First-principles data

Y3Si5 on top of InP (001) was studied in r2SCAN with HSE06 band edges (remark: this method failed a lab check: a barrier's change between two contacts on one III–V crystal; this method failed a lab check: a barrier's change between two nitrides or other such compounds on Si or Ge), where its n-type Schottky barrier height equals 0.189 eV and its p-type Schottky barrier height equals 1.15 eV.